Calculations on InBiO3 (space group Pna21, No. 33) with derived from the RPA on the volume (on r2SCAN's orbitals) yield a mass density ρ within the random phase approximation (RPA) of 8.80 g cm⁻³.
With derived from the RPA on the volume (on r2SCAN's orbitals), we obtain for Ru7Si8 (space group P1) a mass density ρ within the random phase approximation (RPA) of 7.64 g cm⁻³.
Calculations on YLa3O6 (space group C2/m, No. 12) with derived from the RPA on the volume (on r2SCAN's orbitals) yield a mass density ρ within the random phase approximation (RPA) of 6.30 g cm⁻³.
Calculations on Na2Mg(SO3)2·2H2O (space group P-1, No. 2) with derived from the RPA on the volume (on PBEsol's orbitals) yield a mass density ρ within the random phase approximation (RPA) of 2.27 g cm⁻³.
Experiment gives HfO2 (phase not stated) a density of 10.2 g/cm³. Calculations on orthorhombic-I HfO2 (space group Pbca) with derived from the RPA on the volume (on r2SCAN's orbitals) yield a mass density ρ within the random phase approximation (RPA) of 10.66 g cm⁻³.
Calculations on Bi2TeO6 (space group Cmce) with derived from the RPA on the volume (on r2SCAN's orbitals) yield a mass density ρ within the random phase approximation (RPA) of 8.92 g cm⁻³.